Calculated properties

LaYSbP (space group R3m) was studied in HSE06, where its compression modulus equals 70 GPa.
Pb2VMo2Se10 (space group P-3m1) (on the lattice of Sn2VMo2Se10) was studied in HSE06 (remark: doubtful: the cells may be in different spin or electronic states, so their differences needn't come from the stated change), where its largest local magnetic moment (spin contribution) equals 1.481 μB.
LaInS2 (space group R-3m) (under biaxial strain of -1.5% in the (0001) plane) was studied in r2SCAN, where its volume per atom equals 29 Å^3/atom.
MnPd3Ag4 (space group Immm) (AFM stacking of FM (110) layers) was studied in r2SCAN, where its D_calc equals 10.39 g/cm^3 and its average distance from each atom to its closest neighbor equals 2.782 Å.
Si2H7NS (space group Cc) was studied in HSE06, where its electron effective mass m* equals 0.67 m_0.
Within r2SCAN, Y2TaAs3O (space group Immm) is found to have a DOS within ~0.2 eV of E_F of 0.100 states/eV per atom.
BaSrY2O5 (space group P-1) (+1.5% biaxial strain in the (001) plane, other dimensions held) was studied in optPBE-vdW, where its calculated min. direct gap equals 3.336 eV.
Ca2NiN2 (space group I4/mmm) ([001], [110] shear strain component = +3.6%) was studied in PBEsol (remark: doubtful: it relaxed to a cell whose proportions differ from the given one's by over 8%), where its calculated bandgap energy equals 0.1 eV.